Computed values

amorphous SiO2 with 4.1 OH per 100 Å² of surface, reaction O-H* + Hf(NMe2)4 → O-Hf(NMe2)3* + HNMe2 (Hf(NMe2)4 = tetrakis(dimethylamido)hafnium) at a full inhibitor layer of dichlorodimethylsilane (bound by SiMe2Cl2 + H* → SiC2H6Cl* + HCl; 2.8 per nm²), less one molecule per cell,, 1.45 nm² cell, gas at 10 Pa by transition-state theory on optB88-vdW//r2SCAN+rVV10 (remark: not checked against measurements; from a constrained structure, not a true saddle; one patch of a glass that a learned potential made; the slab has a lower form; with estimated vibrations) => log10 of the net turnover frequency in s⁻¹ at 150 °C, neglecting competing reactions 4.1, log10 of the net turnover frequency in s⁻¹ at 250 °C, neglecting competing reactions 3.3, log10 of the net turnover frequency in s⁻¹ at 350 °C, neglecting competing reactions 2.0
regular O atom near the a-HfO2/a-InGaZnO4 interface, 1.8 Å into the amorphous HfO2 from interface 2, total charge +1, reaction: O-H → H on another O, sought towards the channel's middle by HISS (remark: one path at one site in one model; not checked against measurements) => energy barrier from the initial state to the transition state 0.89 eV
(111)-oriented silicon in which every top surface atom carries one F atom, etch step (*Si)SiF3 + HCl(g) → *SiH + SiClF3(g) (HCl breaking the last Si-Si back bond; once the site has reacted with 2 F2), 1.15 nm² cell by r2SCAN+rVV10 (remark: an adsorbed atom starts beneath the surface; its k-points omit Γ, so the gap may be too wide) => slab valence band maximum (VBM) including surface states, relative to vacuum, before reaction -7.06 eV, pre-reaction lowest unoccupied energy level of the slab with respect to vacuum -5.55 eV
Ga2O3 in the amorphous state, hydroxyl's H at an O vacancy holding two H (charge +2) by r2SCAN (remark: such values missed their lab check, which had only other elements; a learned potential made the glass) => mean abs(C_Q) for ²H over 4 sites 0.207 MHz, minimum magnitude of the ²H quadrupolar coupling constant C_Q over 4 sites 0.157 MHz, largest absolute ²H quadrupole coupling constant C_Q among 4 sites 0.248 MHz, 1σ spread in the magnitude of C_Q(²H) across 4 sites 0.040 MHz
ScHCl (space group R-3m), r2SCAN structure by LAK (remark: without dispersion, so weakly bound layers or chains may lie too far apart) => average Fermi velocity 2.54 ×10⁵ m/s
In2O3 in the amorphous state, In atom (bonded to 4 O; 2.77 Å from the defect) at an O vacancy (charge +2; the missing O was bonded to 3 In; nearest metals In at 2.4 Å, In at 2.6 Å, In at 2.8 Å, In at 3.8 Å and In at 3.9 Å) by r2SCAN (remark: such values missed their lab check, which had only other elements; a learned potential made the glass) => ¹¹⁵In quadrupolar coupling constant C_Q 409 MHz, quadrupolar asymmetry parameter η_Q 0.54
amorphous Si3N4 with surface densities of 4.3 NH2 and 4.3 NH per nm², CF3C2H4SH adsorbed, 1.16 nm² cell, gas at 10 Pa by transition-state theory on rev-vdW-DF2//r2SCAN+rVV10 (remark: not checked against measurements; one patch of a glass that a learned potential made; the slab has a lower form) => log10 θ_mol,eq (fractional, non-reactive) at 250 °C -7.3
elementary step CH3C(CH)OH* + * → CH3C(CH)O* + H* on Mo(110) by harmonic transition-state theory on r2SCAN+rVV10//rev-vdW-DF2 (remark: the same calculation in rev-vdW-DF2 missed its lab check on barriers) => lg(k_fwd/s⁻¹) at 200 °C 9.5, lg(k_fwd/s⁻¹) at 300 °C 10.2, lg(k_fwd/s⁻¹) at 400 °C 10.7, lg(k_rev/s⁻¹) at 300 °C, site-normalised, unit coverages -1.0
palladium silicide (space group P-62m, no. 189), Pd-Si divacancy by r2SCAN (remark: not checked against measurements; a lower path may exist; may depend on the cell's size; the crystal distorts easily, so it may depend on the cell) => in-plane migration volume ΔV_m (basal plane) -2.3 Å3, magnitude of the imaginary frequency at the saddle point for basal-plane migration 0.7 THz
zinc-blende BP (space group F-43m), Co on B's site, charge +1, 1 unpaired electron, no free-carrier scattering, 1e20 defects/cm³ by r2SCAN + T-matrix and Boltzmann transport (remark: this method missed its lab check on dopants that give free carriers; leaves out scattering by the defect's spin or reorientation; rough, as its spin state depends on the k-points) => avg. phonon-defect relaxation rate 1/τ_def (f = 1.5 THz) 1.8 ns⁻¹, avg. phonon-defect relaxation rate 1/τ_def (f = 2 THz) 8.7 ns⁻¹, avg. phonon-defect relaxation rate 1/τ_def (f = 3 THz) 420 ns⁻¹, avg. phonon-defect relaxation rate 1/τ_def (f = 4 THz) 180 ns⁻¹, avg. phonon-defect relaxation rate 1/τ_def (f = 6 THz) 220 ns⁻¹, avg. phonon-defect relaxation rate 1/τ_def (f = 8 THz) 150 ns⁻¹
gas-phase dissociative electron attachment e⁻ + Si(nPr)(OMe)3 → Si(OMe)3⁻ + nPr by r2SCAN-D4//ωB97X-D3(BJ) (remark: not checked against measurements) => reaction threshold energy from thermochemistry at 0 K 2.40 eV
free-standing 2H-WSe2 monolayer with Zn at the W site by dielectric-dependent range-separated hybrid r2SCAN (remark: such values missed their lab check) => double acceptor level (-/2-) above E_v 2.39 eV, double acceptor level (-/2-) below E_c 0.19 eV, (-1/-2) transition level referenced to vacuum -3.38 eV